r2SCAN gives Y₃AsS₆ (Cmc2₁) (remark: has imaginary modes) a softest phonon mode frequency (negative if unstable) of -31 1/cm, a largest phonon frequency in the Brillouin zone of 377 1/cm and a highest Γ-point LO phonon wavenumber of 375 1/cm.
r2SCAN+rVV10 predicts that SrYAgTeSe₂ (Cmcm) (remark: has imaginary modes) has a softest phonon mode frequency (negative if unstable) of -24 1/cm, a largest phonon frequency in the Brillouin zone of 211 1/cm and a highest Γ-point LO phonon wavenumber of 211 1/cm.
r2SCAN+U gives GdMoO₄ (I4₁/amd) (remark: has imaginary modes) a softest phonon mode frequency (negative if unstable) of -327 1/cm and a largest phonon frequency in the Brillouin zone of 895 1/cm.
r2SCAN gives AlTiTaO₆ (P4₂nm) (remark: has imaginary modes) a softest phonon mode frequency (negative if unstable) of -35 1/cm and a largest phonon frequency in the Brillouin zone of 862 1/cm.
r2SCAN predicts that TaNbO5 (Pnma) (remark: has imaginary modes) has a softest phonon mode frequency (negative if unstable) of -23 1/cm, a largest phonon frequency in the Brillouin zone of 1028 1/cm and a highest Γ-point LO phonon wavenumber of 1023 1/cm.
r2SCAN predicts that Y₃VO₇ (C222₁) (remark: has imaginary modes) has a softest phonon mode frequency (negative if unstable) of -283 1/cm, a largest phonon frequency in the Brillouin zone of 825 1/cm and a highest Γ-point LO phonon wavenumber of 825 1/cm.
r2SCAN+rVV10 gives ammonium hexachlorostannate (Fm3̄m) (remark: has imaginary modes) a softest phonon mode frequency (negative if unstable) of -127 1/cm, a largest phonon frequency in the Brillouin zone of 3427 1/cm and a highest Γ-point LO phonon wavenumber of 3427 1/cm.
r2SCAN gives KZn4P3 (R-3m) (remark: has imaginary modes) a softest phonon mode frequency (negative if unstable) of -16 1/cm, a largest phonon frequency in the Brillouin zone of 350 1/cm and a highest Γ-point LO phonon wavenumber of 350 1/cm.